{"formula": "ScAlN2", "sg": "P3m1", "xc": "PET-OMat-S (machine-learned potential)", "ΔHf [eV per atom]": -1.49}
{"formula": "AlB2-type magnesium diboride", "sg": "P6/mmm, No. 191", "xc": "SevenNet-0 (machine-learned potential)", "ΔHf [eV per atom]": -0.15, "measured": "formation enthalpy = -13.3 kcal/mol, or -0.192 eV/atom (298 K)"}
{"formula": "GePbCSn", "sg": "R3m", "xc": "DFT-PBEsol", "ΔHf [eV per atom]": 0.81}
{"formula": "Ni₂Cu₅", "sg": "C2/m, No. 12", "xc": "DFT-r2SCAN", "ΔHf [eV per atom]": 0.03}
{"formula": "Mg₂Ir₅NiB₂", "sg": "P4/mbm, No. 127", "xc": "PET-OMat-S (machine-learned potential)", "ΔHf [eV per atom]": -0.39}
{"formula": "Mo₂S₃Se", "sg": "C2/m, No. 12", "case": "2D sheet, 1-layer", "xc": "DFT (LDA)", "ΔHf [eV per atom]": -0.94}
{"formula": "Mg4Ag3Au", "sg": "Im-3m", "xc": "SevenNet-l3i5 (machine-learned potential)", "ΔHf [eV per atom]": -0.33}
{"formula": "Au2P3", "sg": "C2/m", "xc": "SevenNet-l3i5 (machine-learned potential)", "ΔHf [eV per atom]": -0.13, "measured": "formation enthalpy = -24.1 kcal/mol (single crystal, 298 K)"}
{"formula": "titanium orthosilicate", "sg": "P2/c, No. 13", "xc": "DFT-PBE", "remark": "doubtful: it includes the strain energy of another functional's geometry", "ΔHf [eV per atom]": -2.75}
{"formula": "WMoS₂O₂", "sg": "Cmmm, No. 65", "xc": "revPBE", "remark": "doubtful: it includes the strain energy of another functional's geometry", "ΔHf [eV per atom]": -0.89}
{"formula": "Hg₂Zn₃S₄Se", "sg": "Imm2, No. 44", "xc": "PET-OMAD-S (machine-learned potential)", "ΔHf [eV per atom]": -0.54}
{"formula": "Li₂GeSe₂S", "sg": "Cc, No. 9", "xc": "DFT-PBE", "ΔHf [eV per atom]": -0.81}
{"formula": "BaSrTiSnO₆", "sg": "Pmmm, No. 47", "xc": "SevenNet-0+D3(BJ) (machine-learned potential)", "ΔHf [eV per atom]": -2.80}
{"formula": "NiPt₃GeSi₃", "sg": "Pm, No. 6", "xc": "optB88-vdW", "remark": "doubtful: it includes the strain energy of another functional's geometry", "ΔHf [eV per atom]": -0.50}
{"formula": "HfTiMo₂Si₄", "sg": "Pmm2, No. 25", "xc": "rVV10", "remark": "doubtful: it includes the strain energy of another functional's geometry", "ΔHf [eV per atom]": -0.23}
{"formula": "Sc₂InGaAl₂N₆", "sg": "Amm2, No. 38", "xc": "DFT-PBEsol", "remark": "doubtful: it includes the strain energy of another functional's geometry", "ΔHf [eV per atom]": -1.01}